First-principles data

Si-I, Au_Si, charge +1, spin 1, about Cs symmetry, nucleus: Si with 4 Si at 2.35 to 2.36 Å, 5.94 Å from the atom with the most spin, mean of 2 alike by hybrid DFT (HSE06) (remark: the ground state is unsure; the isotropic part lacks core polarization) -> principal ²⁹Si hyperfine value (smallest in size) -6.44 MHz, principal ²⁹Si hyperfine value (middle in size) -6.65 MHz, principal ²⁹Si hyperfine value (largest in size) -13.8 MHz
alpha-quartz SiO2, O_i-P_Si pair, charge 0, spin 1/2, about C2 symmetry, nucleus: Si with 4 O at 1.61 to 1.62 Å, 3.26 Å from the atom with the most spin, mean of 2 alike by hybrid DFT (HSE06) (remark: the isotropic part lacks core polarization) -> principal ²⁹Si hyperfine value (smallest in size) 0.33 MHz, principal ²⁹Si hyperfine value (middle in size) 0.35 MHz, principal ²⁹Si hyperfine value (largest in size) -0.76 MHz